DFT results

YTe₂ in P4/nmm, No. 129, r2SCAN structure
functional: LAK + Boltzmann transport with a constant relaxation time
remark: the same calculation in r2SCAN missed its lab check on Hall coefficients for a constant mean free path; without dispersion, so weakly bound layers or chains may lie too far apart; may not be converged; so anisotropic that a polycrystal's value can lie far from the mean; numerically unsure, as it hardly conducts in one direction
normal Hall coefficient at 295 K (low field along a, negative for n-type conduction): -15.1 ×10⁻¹⁰ m³/C
ordinary Hall resistivity per unit field ρ_H/B at 295 K for weak B along c (negative for electron-like conduction): 1.01 ×10⁻¹⁰ m³/C
low-field ordinary Hall constant at 295 K, averaged over field directions (positive if hole-like): -9.76 ×10⁻¹⁰ m³/C

LaPtGa in Pnma, No. 62, r2SCAN structure, axes b < a < c
functional: r2SCAN + SOC + Boltzmann transport with a constant mean free path
remark: the same calculation in r2SCAN missed its lab check; the mean Hall coefficient's sign depends on the scattering that is assumed
normal Hall coefficient at 295 K (low field along a, negative for n-type conduction): -2.25 ×10⁻¹⁰ m³/C
normal Hall coefficient at 295 K (low field along b, negative for n-type conduction): -0.880 ×10⁻¹⁰ m³/C
ordinary Hall resistivity per unit field ρ_H/B at 295 K for weak B along c (negative for electron-like conduction): -0.339 ×10⁻¹⁰ m³/C
low-field ordinary Hall constant at 295 K, averaged over field directions (positive if hole-like): -1.16 ×10⁻¹⁰ m³/C

LaPd₂Ga₃ in P6/mmm, No. 191, r2SCAN structure
functional: r2SCAN + Boltzmann transport with a constant mean free path
remark: this method missed its lab check; the bands' parts of the mean Hall coefficient nearly cancel, so unequal scattering could change even its sign
normal Hall coefficient at 295 K (low field along a, negative for n-type conduction): 1.14 ×10⁻¹⁰ m³/C
ordinary Hall resistivity per unit field ρ_H/B at 295 K for weak B along c (negative for electron-like conduction): 1.26 ×10⁻¹⁰ m³/C
low-field ordinary Hall constant at 295 K, averaged over field directions (positive if hole-like): 1.18 ×10⁻¹⁰ m³/C

CaAuCd in Pnma, No. 62, r2SCAN structure, axes b < a < c
functional: r2SCAN + SOC + Boltzmann transport with a constant mean free path
remark: the same calculation in r2SCAN missed its lab check; a component's sign depends on the scattering that is assumed
normal Hall coefficient at 295 K (low field along a, negative for n-type conduction): 3.13 ×10⁻¹⁰ m³/C
normal Hall coefficient at 295 K (low field along b, negative for n-type conduction): -2.19 ×10⁻¹⁰ m³/C
ordinary Hall resistivity per unit field ρ_H/B at 295 K for weak B along c (negative for electron-like conduction): 2.75 ×10⁻¹⁰ m³/C
low-field ordinary Hall constant at 295 K, averaged over field directions (positive if hole-like): 1.23 ×10⁻¹⁰ m³/C